| Formula | System | Functional | Minimum nonbonded O(ads)···H(surf) distance [Å] |
|---|---|---|---|
| W(CO)₆ on Si(111) whose top Si atoms each carry one CH₃ | undissociated, 0.87 molecules/nm² | r²SCAN+rVV10 | 2.71 |